{"formula": "one Au adatom on the Cu(111) surface biaxially compressed by 1.5%", "xc": "r2SCAN+rVV10", "nearest-neighbour distance to Cu at the saddle point for the most facile hop [Å]": 2.45, "height above the topmost atom of the clean surface at the saddle point of the lowest-barrier hop [Å]": 2.00, "Bader charge at the transition state of the lowest-barrier hop [e]": -0.30, "magnitude of the adatom's Hirshfeld magnetic moment (spin only) at the easiest hop's transition state [μ_B]": 0.00}